Calculated properties

- Au5 Cu1 Mn1 (P4/mmm, tetragonal), neutral point defect v(Mn), calculated in a cell of 28 atoms: DFT-PBEsol density of states within about 0.4 eV of the Fermi level 0.274 states/eV per atom, spin polarisation near the Fermi level 1.83 %, net spin moment of the cell 14.05 μB, largest spin moment on one atom 4.249 μB
- Mg2ZnN2 (C2/m), neutral Cu interstitial, 40-atom cell, from the pure elements: DFT (LDA) (remark: doubtful: it includes the strain energy of another functional's geometry) formation energy 1.78 eV